Simulation summary

Within rev-vdW-DF2, RuCp2 adsorbed on bare Ti(0001) (coverage 0.84 per nm², intact) (remark: the program warned about an electronic state; partly dissociated, with a bond stretched by over 18%; at best metastable, as a reacted form is lower in r2SCAN+rVV10) is found to have a d_min(Ru_ads-Ti_surf) of 2.53 angstrom.
Within rev-vdW-DF2, RuCp2 adsorbed on bare C54-TiSi2(001) (0.64 intact molecules per nm²) (remark: partly dissociated, with a bond stretched by over 18%; the thin slab distorts; the surface is metastable, as it has a lower form) is found to have a d_min(Ru_ads-Ti_surf) of 2.83 angstrom.
(2,4-dimethylpentadienyl)(ethylcyclopentadienyl)ruthenium adsorbed on TiN(111), with a full layer of O in the places of the next N (coverage 1.08 per nm², intact) was studied in vdW-DF2 (remark: an idealized termination; a bond of the surface opens), where its d_min(Ru_ads-Ti_surf) equals 2.85 angstrom.